First-principles data

r2SCAN on HSE06 geometries predicts that a nearest-neighbor Ga<sub>Al</sub>–V<sub>Al</sub> pair in wurtzite AlN (P6<sub>3</sub>mc) (charge -2, spin 1/2, about Cs symmetry, nucleus: N with 3 Al at 1.79 to 1.80 Å, 3.48 Å from the atom with the most spin, mean of 2 alike) (remark: in a test radical the isotropic part was over 25% off the all-electron value) has an isotropic hyperfine parameter A<sub>iso</sub> of ¹⁴N of 3.46 MHz and a dipolar hyperfine coupling T of ¹⁴N (A∥ = A<sub>iso</sub> + 2T) of 2.28 MHz.
HSE06 gives the point defect Tc<sub>Si</sub> in beta-Si<sub>3</sub>N<sub>4</sub> (charge 0, spin 1/2, about Cs symmetry, nucleus: N with 2 Si at 1.70 to 1.72 Å and 1 Tc at 1.87 Å, 1.87 Å from the atom with the most spin) an isotropic hyperfine parameter A<sub>iso</sub> of ¹⁴N of -2.80 MHz, a dipolar hyperfine coupling T of ¹⁴N (A∥ = A<sub>iso</sub> + 2T) of -0.47 MHz, a ¹⁴N NQCC of 0.80 MHz, a nuclear quadrupole coupling asymmetry η of 0.64, a Voronoi spin population of the atom of 0.001 electrons and an integrated s spin density inside the atomic PAW sphere of -0.001 electrons.